First-principles data

Mo adatom on W(211) by r²SCAN+rVV10 (remark: this method missed its lab check on barriers; the program warned about an electronic state; the slab's magnetism may be an artefact) -> lowest hopping diffusion barrier 0.781 eV, ΔE_hop, second easiest direction 2.769 eV, exchange diffusion barrier with a surface atom 1.973 eV
α-cristobalite SiO₂(101) surface with 4.9 single silanol groups per nm², Cl atom (in Cl2HHfO; bonded to Hf; one of 2 alike) of the adsorbed product of the step O-HfCl3* + H2O → O-HfCl2(OH)* + HCl (earlier: HfCl4 binds at O-H and loses Cl as HCl), coverage 0.61 × 10¹⁴ cm⁻² by r²SCAN ΔSCF on r²SCAN+rVV10 geometries (remark: not checked against measurements; the product may have lower forms) -> ΔEB(Cl 2p3/2) relative to Hf-bonded Cl in HfCl₄ gas -1.21 eV, initial-state contribution to the Cl 2p3/2 core-level shift relative to Cl bonded to Hf in gas-phase HfCl₄ -0.71 eV, electronic relaxation part of the chlorine 2p3/2 XPS shift, referenced to Cl attached to Hf in HfCl₄ vapour -0.50 eV
O vacancy near the interface of a SiO₂ layer on the polar faces of GaN, 4.4 Å into amorphous SiO₂ from interface 1 (Ga face, (0001), of GaN), site bonded to 2 Si by r2SCAN (remark: one site in one model; one charge is only metastable; the defect moves or rebonds away from this site; not converged with the cell's size; the same calculation in HSE06 missed its lab check) -> +2/0 trap level above the GaN valence band edge 3.14 eV
Co-doped monoclinic HfO₂ (P21/c) with Co on 6.25% of cation sites and charge-compensating vacancies on 3.12% of O sites, zero external stress, random alloy modelled by one Hf₃₀Co₂O₆₂ SQS by r²SCAN+rVV10 -> monoclinic angle 99.6 degrees, V/N_cation 34.17 Å^3, N↑ − N↓ spin moment per cell, starting from parallel spins 6 μ_B
Si•(O₂Si) dangling bond near the Si(001)/SiO₂ boundary in interface model 2, 0.9 Å into the amorphous SiO2 from interface 1, total charge 0, reaction: Si• + HF → Si-F + H by r²SCAN+rVV10 + transition-state theory with a kT/h prefactor (remark: one path at one site in one model; a route with other bond changes is lower; the released atom ends up bonded, not free; an end point may not be fully relaxed; more than one step, with one saddle converged; not checked against measurements) -> lg(kf/s⁻¹), ZPE-corrected, at 125 °C 3.3, lg(kf/s⁻¹), ZPE-corrected, at 400 °C 7.5
gas-phase reaction AuMe(CO) → AuMe + CO by a collision-limit estimate on PBE0-D3(BJ) (remark: not checked against measurements) -> log10 of the upper limit to the high-pressure-limit rate constant (s⁻¹) at 200 °C 0.9, log10 of the upper limit to the high-pressure-limit rate constant (s⁻¹) at 300 °C 3.8, log10 of the upper limit to the high-pressure-limit rate constant (s⁻¹) at 400 °C 5.8
gas-phase reaction Se(NiPr2)2 → SeH(NiPr2) + iPrN=CMe2 by transition-state theory on ωB97M-V//PBE0-D3(BJ) (remark: not checked against measurements; unsure, as CCSD(T) disagrees) -> log10 k∞ (s⁻¹) at 200 °C -7.7, log10 k∞ (s⁻¹) at 300 °C -4.0, log10 k∞ (s⁻¹) at 400 °C -1.4
aqueous cleavage of the Si-As bond of Si(OH)3-AsH2 (a cluster model of arsenic-doped silicon) by F⁻, microsolvated by 3 extra waters, 1 mol/L etchant, associative route by r²SCAN-D4/SMD//B3LYP-D4 (remark: this method missed its lab check) -> relative Gibbs energy of the pre-reactive complex (25 °C, separated reactants as zero) 5.9 kJ/mol, ΔG of TS1 for Si-F bond formation at 25 °C with respect to the separate reactants 35.8 kJ/mol, Gibbs free energy of the first intermediate (adduct) relative to the separated reactants at 25 °C 27.6 kJ/mol, ΔG of the second intermediate vs. separated reactants (bond broken, new group bound to the center, 25 °C) -12.0 kJ/mol, relative Gibbs energy of the third transition state (hydrogen transfer, 25 °C, separated reactants = 0) -5.1 kJ/mol, free energy of the product complex with respect to the isolated reactants at 25 °C -54.2 kJ/mol
a-InGaZnO₄ (cooling rate 3 K/ps), O atom (bonded to 1 In and 2 Ga at 1.85 to 2.10 Å), non-defective cell, melt-quench realization 2 by r2SCAN (remark: such values missed their lab check; a learned potential made the glass) -> ¹⁷O NMR quadrupolar coupling parameter C_Q 6.06 MHz, EFG tensor asymmetry 0.05
elemental silicon in Fd3̄m, #227, ordered substitutional alloy with Al occupying 1/16 of the Si sites, electrically neutral F4̄3m cell of Si₁₅Al, shear loading along [112̄] on (111), fully relaxed apart from the imposed shear by r2SCAN -> energy increase ΔE relative to the unsheared crystal at 1.4% shear strain 0.5 meV atom⁻¹, energy increase ΔE relative to the unsheared crystal at 3.5% shear strain 3.0 meV atom⁻¹, energy increase ΔE relative to the unsheared crystal at 7% shear strain 12.3 meV atom⁻¹, energy increase ΔE relative to the unsheared crystal at 10.5% shear strain 28.3 meV atom⁻¹, energy increase ΔE relative to the unsheared crystal at 14% shear strain 50.4 meV atom⁻¹, energy increase ΔE relative to the unsheared crystal at 17.5% shear strain 78.2 meV atom⁻¹
a-SiCN:H with 39 at.% H (modeled as Si₃₆N₂₂C₂₈H₅₄), reaction Si-H + HBr → Si-Br + H2 of one molecule with one Si-H bond, bond with min. ETS among those tested by r²SCAN on r²SCAN+rVV10 geometries (remark: barely checked against measurements; the glass is a bond-switching model; probably about 0.2 eV too low, to judge by coupled cluster on molecules) -> ΔE‡ relative to the molecule's lowest minimum beside the bond 0.71 eV
second transition state in the aqueous cleavage of the Si-F bond of SiH2(SiH3)-F (a cluster model of silicon after a halogen's etch) by water, 3 further explicit waters, in pure water, associative path; at this point: 2 H transfers by ωB97M-V/SMD//B3LYP-D4 -> Wiberg bond index of the Si–F bond to the leaving group 0.35, central Si atomic charge (IAO) 0.91 e, leaving F atom charge (IAO) -0.67 e